TaAgCo2 (P4/mmm) by OFR2 (remark: doubtful) -> avg. Fermi velocity vF 2.385 10⁵ m/s
AgGaCl3Br (#1) by HISS+SOC -> theoretical band gap 5.21 eV
beta-WB (Cmcm), -0.5% uniaxial strain along [001] by r²SCAN (remark: without LO-TO splitting) -> ω_max(Γ) 687 cm⁻¹
Zr3CuAu2Ga3Sn3 (#2), biaxial ε∥ = -1%, (010) plane by PET-MAD-S 1.6 (machine-learned potential) (remark: without LO-TO splitting) -> ω_max(Γ) 231 cm⁻¹